rev-vdW-DF2 predicts that Al(CH3CH(CH2)CH3)3 adsorbed on Al-terminated RuAl(100) precovered with 1.2 chd per nm² (1.61 nm² cell, chd: 1,3-cyclohexadiene) has a net QTAIM charge on the adsorbate of -0.14 e, a Δφ on adsorption of -0.25 eV and a highest unscaled harmonic adsorbate frequency ω_max of 3000 cm-1.